Computed values

[r2SCAN + spin-orbit coupling] orthorhombic PaS2I (No. 59): energy separation of the spin-split valence bands = 0.00 meV, VB spin-splitting coefficient α = 0.00 eV Å, conduction-electron spin splitting = 0.00 meV, CB spin-splitting coefficient α = 0.00 eV Å